Calculated properties

MeNH2 adsorbed on bare cubic TaN(100), distorted, coverage 0.65 per nm², intact; vdW-DF2 (remark: the thin slab distorts; the surface is metastable, as it has a lower form); shortest N_ads–Ta_surf bond distance 2.36 Å
SiMe2(NMe2)2 adsorbed on bare Ta(110), coverage 0.81 per nm², intact; r²SCAN+rVV10 (remark: at best metastable, as a reacted form is lower in r2SCAN+rVV10); shortest N_ads–Ta_surf bond distance 2.38 Å; largest change in d(Si–N) from the free to the adsorbed molecule 0.091 Å; largest change in d(C–N) from the free to the adsorbed molecule 0.052 Å; largest change in d(Si–C) from the free to the adsorbed molecule -0.014 Å